Computed values

monoclinic Ni3Pd3Rb4S8 [C2], gallium substitutional on nickel (site 3 of 3), 1 in 6 | GGA-PBE | computed gap between filled and empty levels 0.000 eV
BiSbS2I2 [Pmc21] | HSE | computed band gap 2.2 eV